- α-cristobalite SiO2(101) with 4.9 single silanols per nm², band of the O-H stretch of weakly hydrogen-bonded OH bonded to Si (one mode per cell) at the reacting site before the step O-HfCl3* + H → O-HfCl2* + HCl (earlier: HfCl4 binds at O-H and loses Cl as HCl), 1.6 nm² cell: PBEsol (remark: not checked against measurements) infrared intensity (per cell, field normal to the surface) 140 km/mol
- β-Si3N4(0001) with 6.0 NH2 and 6.0 NH per nm², band of the Hf-N stretch of NH bonded to Hf and N (mixed with the rock of NH2 bonded to Hf and Si; one mode per cell) at the reacting site after the step N-HfCl3* + N2H4 → N-HfCl2(NHNH2)* + HCl (earlier: HfCl4 binds at N-H and loses Cl as HCl), 1.5 nm² cell: rev-vdW-DF2 (remark: not checked against measurements; the product may have lower forms; less sure, as it couples to atoms that were held) infrared intensity (per cell, field normal to the surface) 9.8 km/mol
- clean Si(001)-2×1, band of the antisymmetric deformation of GeH3 bonded to Si (2 modes per cell) at the reacting site after the step GeH4(g) → GeH3* + H* (at the two atoms of one dimer (bare Si and bare Sn)), 2.4 nm² cell: PBEsol (remark: not checked against measurements; the product may have lower forms; rough, from few k-points) infrared intensity (per cell, summed over both in-plane directions) 200 km/mol
- hydroxylated (0001) surface of α-Al2O3 at a bridging OH coverage of 15.3 nm⁻², band of the rock of CH2 bonded to two C (mixed with the rock of CH3 bonded to C; one mode per cell) at the reacting site after the step O-H* + Ru(EtCp)2 → O-Ru(EtCp)* + EtCpH, cell covering 1.4 square nanometres: r2SCAN+rVV10 (remark: not checked against measurements; the product may have lower forms) infrared intensity (per cell, field normal to the surface) 3.0 km/mol